{"formula": "PbSnSe4", "sg": "P4122", "xc": "HSE06", "theoretical Eg (direct) [eV]": 0.44}
{"formula": "Ti6O11", "sg": "P1, no. 1", "xc": "r²SCAN+U", "maximum atomic magnetic moment μ_max [μB]": 0.60}
{"formula": "Ba4SrO4", "sg": "I4mm", "case": "(112) surface", "xc": "r2SCAN", "surface energy σ [J/m²]": 0.3}
{"formula": "La3Sb2Te3", "sg": "I4/mmm, no. 139", "xc": "r²SCAN+rVV10", "net magnetization [μ_B/atom]": 0.0}
{"formula": "Cu3TaTe4", "sg": "P-43m", "case": "(310) surface", "xc": "r2SCAN", "remark": "may be polar", "surface energy σ [J/m²]": 0.6}
{"formula": "BaZnBe2(BO3)2F2", "sg": "P-3, no. 147", "xc": "HSE06, of the electrons alone, at long wavelengths", "optical anisotropy Δn": 0.059, "RI": 1.672}
{"formula": "B1 indium phosphide", "xc": "phonons alone in r²SCAN, at 300 K", "r2SCAN electron mean free path at 300 K, including any spin-orbit correction [nm]": 2.9, "phonon-limited electrical resistivity at 300 K (r2SCAN, including any spin-orbit correction) [uOhm cm]": 40.39}
{"formula": "CaTiPd2Bi2 (103) surface", "sg": "I-42d, no. 122", "xc": "r2SCAN", "surface energy σ [J/m²]": 1.0}